Computed values

## tetragonal Y2CoPt3Ge4 in P-4m2
r2SCAN results
plasma frequency ωp: 3.24 eV
root-mean-square Fermi velocity: 4.06 ×10⁵ m/s
product of resistivity and mean free path: 20.6 ×10⁻¹⁶ Ω m²
lowest Drude plasma frequency: 3.13 eV
ħω_p (max): 3.30 eV
product of resistivity and electron mean free path along the most favourable axis: 19.9 ×10⁻¹⁶ Ω m²